First-principles data

A freestanding NW (wire axis ∥ [111], D = 0.45 nm) of AlOs (space group Pm-3m, No. 221) (6 atoms per repeat, as Al3Os3) was studied in PBEsol on rescaled r²SCAN geometries, where its electronic density of states at the Fermi energy, N(E_F) equals 0.739 states/(eV atom).